First-principles data

HSE06 predicts that RhSnS [P2₁/c] has a calculated lowest direct band-gap energy E_dir of 0.911 eV and a median energy of optical transitions of 2.846 eV.

PBEsol gives ErZrBi [P4/nmm] a volume per atom of 26 Å3/atom.

EAM (force field) predicts that FeCoPd5 [R3m] has a volume per atom of 14 Å3/atom.

HSE06 predicts that Sc2FeTl4Sn2 [I4/mmm] (on the lattice of Sc2FeAl4Sn2) has a density of states N(E) averaged over approximately EF ± 0.2 eV of 0.287 states/eV per atom.